First-principles data

Within PBEsol against the same mixture, Cs2PdBr3Cl (Amm2) (compare: mixture) is found to have an energy in PBEsol above the mixture of its competing phases of -19 meV per atom.
Nb3CN2 (P6_3/mcm) (compare: mixture) was studied in PBEsol against the same mixture, where its energy in PBEsol above the mixture of its competing phases equals 11 meV per atom.
Within PBEsol against the same mixture, LiCu3O4 (Pm-3n) (compare: mixture) is found to have an energy in PBEsol above the mixture of its competing phases of 9 meV per atom.
Within PBEsol against the same mixture, LaY2Ge6 (P-4m2) (compare: mixture) is found to have an energy in PBEsol above the mixture of its competing phases of 25 meV per atom.